Simulation summary

We ran transition-state theory on optB88-vdW//r2SCAN+rVV10 (no better than guessing on published processes) on the initial uptake of bis(ethylcyclopentadienyl)ruthenium after the inhibitor acetylacetone (enol) (100 Pa; a full layer wherever it stays) on clean ruthenium (0001) versus OH-terminated amorphous TiO2 (4.1 OH/nm²) (precursor at 10 Pa) (remark: r2SCAN+rVV10 missed its lab check on sticking probabilities; first steps on ideal surfaces, not a film's selectivity; one patch of a glass that a learned potential made; the limits are for a further step that takes 1 s or no time; this approach missed its lab check on selectivity; uptake on Ru(0001) is rough) and found that its lower bound on log10 of the ratio of uptake rates, Ru(0001) to TiO2, at 150 °C is -2.8 and its orders of magnitude by which uptake on Ru(0001) is faster than on TiO2 at 150 °C, upper limit is 20.6.